First-principles data

Q: What does HSE give for CaMg2BiAs in P3m1, #156?
A: The calculated band gap is 1.2 eV.

Q: What does r2SCAN+rVV10 give for AsHS2 in Pna2_1, #33?
A: The calculated band gap is 2.8 eV.

Q: What does r²SCAN give for Pt9In2Al in P4/mmm, #123?
A: The calculated band gap is 0.0 eV.

Task: estimate the HSE result for Zr5O2N5 in Cm, #8.
Answer: calculated band gap 0.0 eV

Q: What does GW (G0W0 from r2SCAN) give for aluminium monotelluride (AlTe) in P6_3/mmc, #194?
A: The calculated band gap is 1.9 eV.

Q: What does GW (G0W0 from r2SCAN) give for ZrMo2O8 in C2/c?
A: The calculated band gap is 4.8 eV.

Task: estimate the HSE result for Rb2SrZn2S4 in C2/m.
Answer: calculated band gap 3.3 eV

Task: estimate the r²SCAN result for Cu3Te4 in C2/m.
Answer: calculated band gap 0.0 eV